{"compound": "ordered Ga₀.₂₅Al₀.₇₅As₀.₇₅Sb₀.₂₅", "space_group": "No. 8", "system": "-1.5% (100) biaxial strain, out-of-plane dimension fixed", "method": "HSE", "theoretical smallest direct gap [eV]": 1.577, "energy relative to the unstrained cell [meV/atom]": 6.168, "mean in-plane stress, positive in tension [GPa]": -2.790}
{"compound": "ordered In₀.₆Ga₀.₄As", "space_group": "No. 160", "method": "MACE-MPA-0 (machine-learned potential)", "formation energy [eV per atom]": -0.26}
{"compound": "InGa₂As₃", "space_group": "No. 186", "method": "r²SCAN0", "theoretical smallest direct gap [eV]": 1.500}
{"compound": "ZnAl6SiN8", "space_group": "P-42m", "method": "r²SCAN", "formation energy [eV per atom]": -1.40}
{"compound": "Na2MgZnAs2", "space_group": "P-4m2", "method": "r²SCAN", "electron effective mass [electron masses]": 0.11}
{"compound": "CuPbBi", "space_group": "No. 216", "method": "r²SCAN", "density of states within about 0.2 eV of the Fermi level [states/eV per atom]": 0.277, "mean Fermi velocity [10⁵ m/s]": 5.461, "shear modulus (Hill average) [GPa]": 14.35, "Young's modulus (Hill average) [GPa]": 39.86, "elastic constant C11 [GPa]": 111.2, "elastic constant C12 [GPa]": 34.08}
{"compound": "weberite-type La₃TaO₇", "system": "-2% strain applied along the [010] axis", "method": "GGA-PBEsol", "volume [Å³ per atom]": 14.5}
{"compound": "Pt₄Pd₆LiAu", "space_group": "No. 139", "method": "HSE", "remark": "without LO-TO splitting", "highest zone-center phonon [cm⁻¹]": 324}